DFT results

compound  symmetry  functional  remark  energy of mixing from SnO and CuO in the P4/nmm structure [meV/atom]
tetragonal Cu3SnO4  I4mm, no. 107  r2SCAN+D3(BJ)  doubtful: the cell and its end members may not have kept one structure  34.68
CuSn3O4  I4mm  MACE-MPA-0 (machine-learned potential)  doubtful: it includes the strain energy of another functional's geometry  -5.791